When a disordered solid solution of Pd2Ge0.238As0.762 in P-62m is calculated with DFT-r2SCAN, the mean nearest neighbour distances (Pd–Ge) is 2.60 Å and the mean nearest neighbour distances (Pd–As) is 2.63 Å.